r2SCAN predicts that amorphous Fe66Ta19B15 (remark: a learned potential made the glass) has a mass density (ρ) of 10.04 g/cc, an average coordination number of 12.2, a bond length averaged over all bonds of 2.575 Å and an energy of formation ΔEf of 0.0611 eV/atom.

HSE06 predicts that amorphous 55.3SiO2–27.1MgO–11.8La2O3–5.9Al2O3 (mol%) (remark: a learned potential made the glass) has a computed band gap including tail states of 5.54 eV.

r²SCAN+rVV10 predicts that amorphous Ge53Ti22Al6Te19 oxide (remark: a learned potential made the glass) has a mass density (ρ) of 4.265 g/cc, an E of 65.8 GPa, an avg. CN of cations of 4.38, a bond length averaged over all bonds of 1.824 Å and an energy of formation ΔEf of -2.01 eV/atom.

r²SCAN+rVV10 predicts that amorphous 66.7SiO2–15.3Na2O–14P2O5–4Al2O3 (mol%) (remark: a learned potential made the glass) has a mass density (ρ) of 2.344 g/cc, an E of 46.5 GPa, an avg. CN of cations of 4.23, a bond length averaged over all bonds of 1.828 Å and an energy of formation ΔEf of -2.76 eV/atom.

r²SCAN with HSE06's shift predicts that amorphous 64.3HfO2–19La2O3–16.7TiO2 (mol%) (remark: a learned potential made the glass) has a computed Tauc optical gap of 4.67 eV and a refractive index (633 nm) of 2.062.

a learned potential gives amorphous Sr0.51Si0.49O1.14N0.233 a mass density (ρ) of 3.682 g/cc, a number of atoms per unit volume of 65.82 atoms/nm³ and a cation coordination number (average) of 5.432.

r²SCAN+rVV10 gives amorphous Si0.8Y0.14Mg0.06O0.748N0.748 (remark: a learned potential made the glass) a mass density (ρ) of 3.191 g/cc, an E of 144 GPa, an avg. CN of cations of 4.30, a bond length averaged over all bonds of 1.847 Å and an energy of formation ΔEf of -2.09 eV/atom.

r2SCAN gives amorphous 25Al2O3–47.5MgO–27.5HfO2 (mol%) (remark: a learned potential made the glass) a static dielectric constant of 11.6.